Calculations on an O atom (bonded to 1 In, 1 Ga and 1 Zn; 3.04 Å from the defect) at an O vacancy (charge 0; the missing O was bonded to 1 In, 1 Ga and 1 Zn; nearest metals Ga at 1.8 Å, In at 2.1 Å, Zn at 2.4 Å, Ga at 2.8 Å and Ga at 3.2 Å) in InGaZnO4 with an amorphous structure with r2SCAN meta-GGA (remark: such values missed their lab check; a learned potential made the glass; it may ionize in a larger cell) yield a ¹⁷O NMR quadrupolar coupling parameter C_Q of 5.80 MHz and an electric field gradient asymmetry parameter of 0.35.